Computed values

crystal  symmetry  case  method  result  experiment
CsCl-type ammonium chloride  No. 215  -  r²SCAN+rVV10  ρ 1.62 g/cc; cohesive energy E_c 3.28 eV/atom  NH4Cl (CsCl type, Pm-3m): density = 1.531 g/cm³; NH4Cl (solid, Pm-3m): cohesive energy = 1780 kJ/mol, or 3.075 eV per atom (standard enthalpy of atomization)
orthorhombic Si₂P₃  No. 44  -  r2SCAN  ρ 2.47 g/cc; E_compound − E_competing phases 162 meV/atom; cohesive energy E_c 3.91 eV/atom; density of states at the Fermi level 0.27 per eV per atom  -
KGe5As5P2  Pmc21  -  r²SCAN+rVV10  ρ 3.85 g/cc; E_compound − E_competing phases 26 meV/atom; cohesive energy E_c 3.50 eV/atom  -
monoclinic Ag₄PO₄I  No. 11  -  r2SCAN  ρ 6.52 g/cc; E_compound − E_competing phases 3 meV/atom; cohesive energy E_c 3.80 eV/atom  -
Y2S3  R-3c  -  r2SCAN  ρ 3.58 g/cc; E_compound − E_competing phases 20 meV/atom; cohesive energy E_c 5.81 eV/atom  Y2S3 (P21/m): cohesive energy = 5.91 eV per atom (heats of formation); Y2S3 (monoclinic, P21/m): density = 3.91 g/cm³
Bi2Al4O9  Pbam  -  r2SCAN  ρ 6.21 g/cc; E_compound − E_competing phases -28 meV/atom; cohesive energy E_c 5.63 eV/atom  density = 6.12 g/cm³
orthorhombic Ga₂Se₂S  No. 44  -  r²SCAN+rVV10  ρ 4.62 g/cc; E_compound − E_competing phases 7 meV/atom; cohesive energy E_c 3.64 eV/atom  -
trigonal Ti₂CSb₂  No. 164  -  r²SCAN+rVV10  ρ 6.30 g/cc; E_compound − E_competing phases 38 meV/atom; cohesive energy E_c 5.26 eV/atom; density of states at the Fermi level 0.40 per eV per atom  -
tetragonal ZrNiPd₂ intermetallic  No. 123  -  PBEsol  ρ 10.24 g/cc; density of states at the Fermi level 0.24 per eV per atom  -
tetragonal NaMgSb (sodium magnesium antimonide)  No. 129  -  r²SCAN+rVV10  ρ 3.46 g/cc; E_compound − E_competing phases -121 meV/atom; cohesive energy E_c 2.56 eV/atom  -
D019 Rh₃Mo  -  -  r2SCAN  ρ 12.00 g/cc; E_compound − E_competing phases -45 meV/atom; cohesive energy E_c 5.75 eV/atom; density of states at the Fermi level 0.84 per eV per atom  -
Pt3B2  P63/mmc  no spin  r2SCAN  ρ 16.40 g/cc; cohesive energy E_c 6.08 eV/atom; density of states at the Fermi level 0.14 per eV per atom  -
tetragonal YNb₄TcOs₄ intermetallic  No. 123  -  PBEsol  ρ 13.24 g/cc; density of states at the Fermi level 0.79 per eV per atom  -
cubic LiMgPd₂ intermetallic  No. 225  -  r2SCAN  ρ 7.04 g/cc; E_compound − E_competing phases -14 meV/atom; cohesive energy E_c 3.47 eV/atom; density of states at the Fermi level 0.18 per eV per atom  -
orthorhombic antimony sulfobromide  No. 62  -  r²SCAN+rVV10  ρ 4.83 g/cc; E_compound − E_competing phases -46 meV/atom; cohesive energy E_c 2.97 eV/atom  density = 4.94 g/cm³ (298 K, X-ray)
CaCu5-type Ni₅Th  -  -  r2SCAN  ρ 10.60 g/cc; E_compound − E_competing phases -56 meV/atom; cohesive energy E_c 5.23 eV/atom; density of states at the Fermi level 0.78 per eV per atom  -
monoclinic Y₄C₄I₃  No. 12  -  r²SCAN+rVV10  ρ 5.21 g/cc; E_compound − E_competing phases 14 meV/atom; cohesive energy E_c 5.73 eV/atom; density of states at the Fermi level 0.19 per eV per atom  -
hexagonal V₁₂P₇ (vanadium phosphide)  No. 174  -  r2SCAN  ρ 5.75 g/cc; E_compound − E_competing phases -16 meV/atom; cohesive energy E_c 5.11 eV/atom; density of states at the Fermi level 0.49 per eV per atom  V12P7 (anti-Th7S12 type, P63/m): density = 5.6 g/cm³ (X-ray diffraction)
V2Mo2O11  C2/m  -  r²SCAN+rVV10  ρ 3.93 g/cc; E_compound − E_competing phases 32 meV/atom; cohesive energy E_c 5.80 eV/atom  -
orthorhombic CuSeS  No. 31  -  r2SCAN  ρ 5.39 g/cc; E_compound − E_competing phases 45 meV/atom; cohesive energy E_c 3.27 eV/atom; density of states at the Fermi level 0.45 per eV per atom  -
monoclinic VNa₃SeS₃  No. 9  -  r2SCAN  ρ 2.70 g/cc; E_compound − E_competing phases 18 meV/atom; cohesive energy E_c 3.60 eV/atom  -
RuOs3Si4  R3  -  r2SCAN  ρ 12.20 g/cc; E_compound − E_competing phases -2 meV/atom; cohesive energy E_c 6.62 eV/atom  -
La3AlC  R3m  -  r2SCAN  ρ 5.33 g/cc; E_compound − E_competing phases 31 meV/atom; cohesive energy E_c 4.89 eV/atom; density of states at the Fermi level 0.43 per eV per atom  -
triclinic In₂Sn₁₇ intermetallic  No. 1  -  r2SCAN  ρ 5.35 g/cc; E_compound − E_competing phases 66 meV/atom; cohesive energy E_c 3.10 eV/atom  -